Computed values

crystal  case  method  remark  In 3d BE shift vs. mean In BE of the defect-free film [eV]
non-crystalline InGaZnO₄ formed by cooling at 270 kelvin per picosecond  In atom (with a share of the trapped electrons; neighbours O at 2.22, 2.32 and 2.52 Å; nearest metal Zn at 3.06 Å; 3.89 Å from the defect) at interstitial H (charge -1; as a hydroxyl; nearest metals Zn at 2.4 Å, Ga at 2.4 Å, Ga at 2.8 Å, Ga at 3.4 Å and Ga at 3.6 Å)  r2SCAN ΔSCF  not checked against measurements; a learned potential made the glass; metals trap two of the electrons, and in HSE06 such forms are almost never as stable as charge +1; includes a lasting rearrangement of the glass; without the cell's charged background, about 0.2 eV higher per unit of positive charge  -0.18